crystal, symmetry, theory, average interband contribution to Im(ε) in the 800–2500 nm range
Sr2IrAgC, P4/mmm, r2SCAN, 10
CaLa2Pt2, P4/mbm, r2SCAN, 38
Y12Ni5Sn, Immm, r2SCAN, 35
SrRhPF, P4/nmm, r2SCAN, 5.4
Pt6AlGe, P4/mmm, r2SCAN, 21
ordered Hf0.5Zr0.5GeSb, P4mm, r2SCAN, 15
Ag4SbTe, P4/mmm, r2SCAN, 15
ZrMo3B2C2, Amm2, r2SCAN, 42
V2Ru3Ir3, P-6m2, r2SCAN, 56
ZrCoIn, P-62m, r2SCAN, 24
WRh4Zn3, P4/mmm, r2SCAN, 27
Sc3Ni2Ge3, Cmcm, r2SCAN, 31
LaNiAlN, P4/nmm, r2SCAN, 11
Zr8C3O2, C2/m, r2SCAN, 32
Sc5HfAs6, C2/m, r2SCAN, 7.0
ScAg3Au12, P4/mmm, r2SCAN, 43
TiVGeC, P-3m1, r2SCAN, 35
EuRu2As2, I4/mmm, r2SCAN, 21
Sr3Ga3Al, C2/m, r2SCAN, 24
YGaGe, P3m1, r2SCAN, 39
Pd6Au2In, C2/m, r2SCAN, 48
RhIr2Al8, Immm, r2SCAN, 29
Pt5As2, C2/c, r2SCAN, 41
MgHf2Pd9, P4/mmm, r2SCAN, 13
NbWTe4, Cm, r2SCAN+rVV10, 15
RuPt4, I4/m, r2SCAN, 119
SrCuSn3, I4mm, r2SCAN, 30
YZr5Ru6, Cmmm, r2SCAN, 25
DyCuAs2, P4/nmm, r2SCAN, 15
ScZr2Ru4Ga, R-3m, r2SCAN, 37
La2PdCu3As4, P-4m2, r2SCAN, 21
Ca2Cu5Au12, R-3m, r2SCAN, 32